Calculated properties

At the r2SCAN on HSE06 geometries level, the Cl-Li pair (Cl_O–Li_Ga) in monoclinic gallium(III) oxide (charge +1, spin 1, on the Ga site with 4 O at a mean 1.84 Å and the O site with 3 Ga at a mean 1.91 Å, about Cs symmetry, nucleus: Ga with 4 O at 1.81 to 1.86 Å, 3.26 Å from the atom with the most spin) shows a ⁶⁹Ga nuclear quadrupole coupling eQV_zz/h of -22.7 MHz and a spin density integrated over the atom's Voronoi cell of -0.004 electrons.
According to r2SCAN on HSE06 geometries, the Ca-In pair (Ca_Ga–In_Ga) in wurtzite gallium(III) nitride (P63mc) (charge +1, spin 1, about Cs symmetry, nucleus: Ga with 4 N at 1.93 to 1.96 Å, 1.96 Å from the atom with the most spin, mean of 2 alike) has a ⁶⁹Ga nuclear quadrupole coupling eQV_zz/h of 17.2 MHz and a spin density integrated over the atom's Voronoi cell of -0.007 electrons.